Computed values

tetragonal V4MoPt5 (P4/mmm, No. 123), (101) surface plane, 10.6 Å film; DFT (PBEsol); mean nearest-neighbour distance: 2.577 angstrom; distance between the top and bottom atomic planes of the slab: 9.847 angstrom; shortest interatomic distance: 2.405 angstrom
tetragonal YMn2GeSi (I4mm, No. 107), (100) surface plane, 7.7 Å film; DFT (PBEsol); mean nearest-neighbour distance: 2.454 angstrom; distance between the top and bottom atomic planes of the slab: 6.062 angstrom; shortest interatomic distance: 2.284 angstrom
NiAs-type MgTe (P63/mmc), (11-20) surface, 8.4 Å film; HSE06 hybrid DFT; mean nearest-neighbour distance: 2.864 angstrom; distance between the top and bottom atomic planes of the slab: 8.194 angstrom; shortest interatomic distance: 2.862 angstrom
tetragonal Ca2BeN2 (I4/mmm, No. 139), (100) surface plane, 3.5 Å film; r2SCAN meta-GGA; mean nearest-neighbour distance: 1.805 angstrom; distance between the top and bottom atomic planes of the slab: 2.479 angstrom; shortest interatomic distance: 1.533 angstrom